First-principles data

## interstitial oxygen near the interface of SiO2 with Si0.75Ge0.25(001) pseudomorphically strained to Si, 2.5 Å into the Si0.75Ge0.25 from interface 1, bonded to 2 Si at charge 0
HSE06 results
remark: one site in one model
net spin moment of the cell at charge 0: 0.00 μ_B
d(O–Si), shortest bond of the O atom, q = 0: 1.625 angstrom
IAO atomic charge of O for the defect in charge state 0: -0.90 e

## Zn_Hf point defect close to the interface of amorphous HfO2 on amorphous InGaZnO4, within a-HfO2, 1.3 Å beyond interface 2, first shell of 6 O
HSE06 results
remark: one site in one model
net spin moment of the cell at charge 0: 0.00 μ_B
d(Zn–O), shortest bond of the Zn atom, q = 0: 1.954 angstrom
IAO atomic charge of Zn for the defect in charge state 0: 1.50 e